Computed values

When AgCu5 in Cmmm, #65 is calculated with DFT-PBEsol (remark: without LO-TO splitting), the highest optical phonon frequency at Γ is 239 cm^-1.
When InCu2Sn4 in R-3m (-2% biaxial strain in the (11-20) plane) is calculated with PET-OMAD-S (machine-learned potential) (remark: without LO-TO splitting), the highest optical phonon frequency at Γ is 175 cm^-1.
We ran MACE-MPA-0 (machine-learned potential) on Sc6InN7 in Immm, #71 (remark: without LO-TO splitting) and found that its highest optical phonon frequency at Γ is 617 cm^-1.
We ran PET-MAD-S 1.6+D3(BJ) (machine-learned potential) on KLi2F3 in Immm, #71 (remark: without LO-TO splitting) and found that its highest optical phonon frequency at Γ is 506 cm^-1.
We ran DFT-HSE06 on Ca3Mg in Pm-3m, #221 (remark: without LO-TO splitting) and found that its highest optical phonon frequency at Γ is 187 cm^-1.
We ran PET-OMat-S (machine-learned potential) on CaHfIr in P4/nmm, #129 (remark: without LO-TO splitting) and found that its highest optical phonon frequency at Γ is 180 cm^-1.
As measured, unstrained GaS (β, P63/mmc) has a highest zone-centre phonon of 360.6 cm⁻¹ (single crystal, 298 K, A1g, highest Raman-active mode, Raman scattering). When β-GaS (+3.6% [1-100]/[0001] shear strain) is calculated with rVV10 (remark: without LO-TO splitting), the highest optical phonon frequency at Γ is 344 cm^-1.
When YIn2AlN4 in Pm, #6 is calculated with DFT-HSE06 (remark: without LO-TO splitting), the highest optical phonon frequency at Γ is 696 cm^-1.
When Cu3Ti-type Cu3Sn (ε_biax = +1.6% in the (001) plane) is calculated with DFT-PBEsol (remark: without LO-TO splitting), the highest optical phonon frequency at Γ is 212 cm^-1.
We ran DFT-HSE06 on LaNiAs in I4_1md, #109 (remark: without LO-TO splitting) and found that its highest optical phonon frequency at Γ is 243 cm^-1.
We ran r2SCAN+rVV10 on IrSF in P3m1, #156 (remark: without LO-TO splitting) and found that its highest optical phonon frequency at Γ is 473 cm^-1.
We ran DFT-HSE06 on TiRuCoGa in F-43m, #216 (4 GPa) (remark: without LO-TO splitting) and found that its highest optical phonon frequency at Γ is 283 cm^-1.
We ran DFT-PBEsol on CuBiS2 in Pnma, #62 (3 GPa) (remark: without LO-TO splitting) and found that its highest optical phonon frequency at Γ is 348 cm^-1.
We ran DFT-HSE06 on ZnAu2Al in P4/mmm, #123 (remark: without LO-TO splitting) and found that its highest optical phonon frequency at Γ is 240 cm^-1.
When LiInSe2 in I-42d, #122 (in the LiGaSe2 lattice) is calculated with DFT-r2SCAN (remark: without LO-TO splitting), the highest optical phonon frequency at Γ is 419 cm^-1.
We ran DFT (LDA) on SnTi2O in Cmmm, #65 (remark: without LO-TO splitting) and found that its highest optical phonon frequency at Γ is 559 cm^-1.